Calculated properties

Ba₂La₂O₅ (P2₁/c) by PBE0 (remark: doubtful: the step to a band edge, which was taken from another method's bands, may not hold here) -> theoretical minimum direct energy gap 6.065 eV
Cd₂Hg₂STe₃ (P3m1) by PBE0-1/3+SOC -> theoretical minimum direct energy gap 1.056 eV
Cs2RbInF6 (Fm-3m) by CAM-B3LYP -> theoretical minimum direct energy gap 10.98 eV
CsHgTlCl₆ (P312) by BLYP -> theoretical minimum direct energy gap 2.125 eV